Computed values

r2SCAN meta-GGA predicts that tetragonal ReNaKRbO4 (I-4, #82) has a mean atomic volume of 17.8 Å³/atom.
HSE06 hybrid DFT predicts that a (10-10) slab of rhombohedral AlZn3Y4 (R-3m, #166) (5.8 Å thick film) has a theoretical band-gap energy of 0.00 eV.
r2SCAN+rVV10 gives a neutral manganese-on-titanium antisite in trigonal MnTi2Ba3O9 (P-3m1, #164) (45-atom simulation cell, with respect to the elemental phases) (remark: doubtful: the cells may differ in a second way, such as a distortion that only some of them made, so their differences needn't come from the stated change) a defect formation enthalpy ΔH_f of 4.57 eV.
MACE-MPA-0 (machine-learned potential) gives tetragonal Zn5Au2Ir (I4/mmm, #139) (remark: without LO-TO splitting) an ω_max(Γ) of 169 1/cm.
DFT (PBEsol) gives rhombohedral BiZnK2Cs2Sb (R3m, #160) a mean atomic volume of 46.7 Å³/atom.
PET-OMat-S+D3(BJ) (machine-learned potential) gives tetragonal Ag3AsS4 (I-42m, #121) a single-crystal elastic constant C44 of 17.33 GPa, a ν_H of 0.411, a longitudinal sound velocity v_l (polycrystalline) of 3.903 km/s, a polycrystalline transverse sound velocity of 1.518 km/s and a Debye temperature Θ_D from the average sound velocity of 182.3 K.
r2SCAN meta-GGA predicts that a neutral vacancy on the nickel sublattice in tetragonal NiPtFe2 (I4/mmm, #139) (32-atom simulation cell, with respect to the elemental phases) has a defect formation enthalpy ΔH_f of 1.78 eV.
DFT (PBEsol) predicts that orthorhombic Co13V3 (Amm2, #38) (remark: doubtful) has a cell length a of 6.996 Å, a length of lattice vector b of 6.883 Å and a cell parameter along the c axis of 7.008 Å.
r2SCAN meta-GGA gives Rb4Au2SbBi (Amm2) a cell length a of 7.027 Å, a length of lattice vector b of 11.14 Å and a cell parameter along the c axis of 7.944 Å.
PBEsol+DMFT predicts that a neutral vacancy on the manganese sublattice in rhombohedral Co3MnHf2 (R-3m, #166) (cell size N_atoms = 24) has a largest local d moment surviving at long times in the paramagnet of 1.494 μB and an instantaneous d-shell moment (maximum over sites) of 2.441 μB.
DFT (PBEsol) gives a silver atom occupying a rhodium lattice site in cubic Laves phase Rh2Yb (site fraction 1/16) a cell length a of 7.433 Å, an average distance from the dopant site to its 6 nearest neighbors of 2.675 Å and a volume change per atom of 1.017 %.
HSE06 hybrid DFT gives Cd2Zn6SeS5Te2 (Cm) a theoretical band-gap energy of 1.42 eV.
HSE06+D3(BJ) gives I substituting for Te (site 2 of 3) in Mo4S2Se3Te3 (P1) (1 in 6) (remark: doubtful: it includes the strain energy of another functional's geometry) a ΔE_sub of 0.78 eV.
HSE06+D3 gives a sheet of SiTe (Cmc21) (3 layers) an ionization potential (IP) of 4.86 eV.
PET-OMat-S (machine-learned potential) predicts that a germanium atom occupying a nitrogen lattice site in hexagonal Zr2N2Se (P6_3/mmc, #194) (site fraction 1/16) has a ΔE_sub of 6.14 eV.
MS0 predicts that a neutral vacancy on the magnesium sublattice in tetragonal Ag2MgAsS4 (I-4, #82) (cell size N_atoms = 32) has a D(E) averaged from about 0.4 eV below to about 0.4 eV above E_F of 0.275 states/eV per atom.